{"compound": "(101) surface of α-cristobalite SiO2 with 4.9 Q³ silanols/nm²", "system": "band of the O-H stretch of hydrogen-bonded OH bonded to Si (one mode per cell) at the reacting site after the step O-H* + MoOCl4 → O-MoOCl3* + HCl, cell area 1.6 nm²", "method": "rev-vdW-DF2", "remark": "such values missed their lab check in r2SCAN+rVV10; the product may have lower forms", "harmonic wavenumber [cm-1]": 3521}